First-principles data

1. orthorhombic AlCuSeS (I2_12_12_1): HSE06+D3 magnetic moment 0.00 μB per atom